Calculated properties

Formula & Space group & System & Method & Result \\
\hline
ferroelectric lithium metaniobate & No. 161 & Nb-site Ir & HSE & distance from the Ir atom to its nearest neighbour, O (charge -2) 2.03 Å; displacement of the Ir atom from the lattice site (charge -2) 0.18 Å \\
B-diniobium pentoxide & - & Nb-site Ir & DD-RSH-CAM & distance from the Ir atom to its nearest neighbour, O (charge +3) 1.76 Å; displacement of the Ir atom from the lattice site (charge +3) 0.21 Å; distance from the Ir atom to its nearest neighbour, O (charge +2) 1.84 Å; displacement of the Ir atom from the lattice site (charge +2) 0.22 Å; distance from the Ir atom to its nearest neighbour, O (charge +1) 1.76 Å; displacement of the Ir atom from the lattice site (charge +1) 0.18 Å \\